Computed values

Task: estimate the r2SCAN ΔSCF on r2SCAN+rVV10 geometries result for a C atom (bonded to 2 H, C and Si) of intact adsorbed (3-aminopropyl)triethoxysilane on hydroxylated monoclinic HfO<sub>2</sub>(-111) surface (2.3 terminal OH/nm², 2.3 bridging OH/nm²) (coverage 0.76 per nm²) (remark: its lab check passed, but had no case like this; partly dissociated, with a bond stretched by over 18%; a bond of the surface opens).
Answer: BE(C 1s) relative to E<sub>vac</sub> of the surface prior to adsorption (single-line experimental calibration) 288.71 eV

Q: What does a collision-limit estimate on CCSD(T)//PBE0-D3(BJ) give for the gas-phase reaction Al(NH2)(NMe2)2 → Al(NMe2)2 + NH2 (remark: not checked against measurements)?
A: The maximum possible log10 k∞ at 200 °C, k∞ in s⁻¹ is -30.6, the maximum possible log10 k∞ at 300 °C, k∞ in s⁻¹ is -22.1 and the maximum possible log10 k∞ at 400 °C, k∞ in s⁻¹ is -16.1.

Task: estimate the HSE06 result for the Zn<sub>i</sub> defect in ordered InAs<sub>0.25</sub>P<sub>0.75</sub> (space group P-43m, cubic) (an ordered alloy, with the pure elements as reservoirs) (remark: a lower state may be missing; not checked against measurements).
Answer: defect formation energy with E<sub>F</sub> halfway between the VBM and CBM 1.07 eV, q minimizing the formation energy E<sub>f</sub>(q) at E<sub>F</sub> = E<sub>g</sub>/2 above the VBM 2 e and formation energy at the VBM for charge state +2 -0.07 eV

Task: estimate the transition-state theory on HSE06-D3(BJ)//r2SCAN+rVV10 with a ωB97M-V cluster correction result for the etch step (*O)2SiF2 + HF(g) → (*O)SiF3 + *OH (HF breaking the Si-O back bond; once the site has reacted with 1 HF) on amorphous SiO<sub>2</sub> terminated with free OH groups at 1.4 per nm² (at the Si that starts bonded to F at 1.58, F at 1.58, O at 1.59 and O at 1.60 Å, whose 1.60 Å bond breaks, 1.45 nm² cell) (remark: r2SCAN+rVV10 missed its lab check on barriers; one patch of a glass that a learned potential made; one site of one small amorphous model; the surface is metastable, as it has a lower form).
Answer: log10 reaction rate (s⁻¹ per free site, from gas, 1 Torr, 25 °C) -7.1, log10 reaction rate (s⁻¹ per free site, from gas, 1 Torr, 250 °C) -3.1, log10 reaction rate (s⁻¹ per free site, from gas, 1 Torr, 600 °C) -0.8, log10 of the rate constant in s⁻¹ for reaction from the adsorbed state at 25 °C -3.8, log10 of the rate constant in s⁻¹ for reaction from the adsorbed state at 250 °C 3.0 and log10 of the rate constant in s⁻¹ for reaction from the adsorbed state at 600 °C 6.6